DFT results

| crystal | case | theory | remark | ²³Na quadrupolar coupling constant C$_{Q}$ [MHz] | spin-up minus spin-down electron count in the atom's Voronoi cell [electrons] |
|---|---|---|---|---|---|
| magnesium oxide (MgO) | Na–Na complex ($\mathrm{Na_{Mg}}$–$\mathrm{Na_{Mg}}$), charge -1, spin 1/2, about C2v symmetry, nucleus: Na with 6 O at 2.21 to 2.30 Å, part of the defect, 2.3 Å from the atom with the most spin, mean of 2 alike | DD-PBE0 on HSE06 geometries | HSE06, which gave the structure, may spread the hole too far | 3.89 | 0.005 |